With r2SCAN molecular dynamics, we obtain for the recoil ejection of Ru from the surface of bare Ru(10-10) (kick along the outward normal to the Ru atom, which has 8 Ru-Ru bonds to the surface and is outermost, 0.92 nm² cell at 0 K, one trajectory after a recoil of 8.388 eV) a normal translational energy E_n of Ru at time 150.46 fs of 0.77 eV and a normal translational energy E_n of Ru at time 198.46 fs of 0.56 eV.